a bilayer of GaSe-type GaInS2 (S-In-Ga-S from the bottom) on SnS2 midway between AbC AbbA and AbC BccB stacking, sites lettered from the bottom, anions in capitals, strained to a common lattice / LDA (remark: not checked against measurements) / energy relative to AbC AbbA stacking 16.57 meV per unit cell / interlayer spacing between the facing atomic planes 2.983 Å / electrostatic potential step (vacuum above minus below) 416.7 mV